Simulation summary

crystal & symmetry & system & method & result \\
\hline
Sc$_2$CS & P6$_3$/mmc, hexagonal & (11-20) facet, 8.5-Å-thick slab & N12 & ionization potential (IP) 3.8 eV \\
ZnBi$_2$MnO$_6$ & R3, rhombohedral & neutral antisite Zn on the Bi sublattice (Zn$_{\mathrm{Bi}}$) (site 1 of 2), cell size N$_{atoms}$ = 30 & TASK & total spin moment per cell 8.002 μB; maximum local spin moment 3.143 μB \\
Li$_2$Cu$_2$TiS$_4$ & I-42m, tetragonal & - & MACE-MPA-0 (machine-learned potential) & bulk modulus 39 GPa \\
Mg$_2$TiRh$_4$In & P4/mmm, tetragonal & neutral In monovacancy (V$_{\mathrm{In}}$), cell size N$_{atoms}$ = 32 & DFT (r2SCAN) & average outward displacement of the defect's nearest neighbors -0.011 Å; largest host-atom relaxation distance 0.080 Å \\
Ba$_2$Pd$_6$GeAs & R-3m, rhombohedral & - & SevenNet-0 (machine-learned potential) & bulk modulus 83 GPa \\
Sc$_2$Ge$_2$O$_7$ & Fd-3m, cubic & - & DFT (r2SCAN) & calculated band gap 4.3 eV \\
MnCo & Pmma, orthorhombic & - & hybrid DFT (HSE06) & atomic volume 10 A^3/atom \\
ZrSn$_2$S$_6$ & P-31m, trigonal & two-dimensional crystal, 3-layer slab & HSE06+D3 & ionization potential (IP) 7.5 eV \\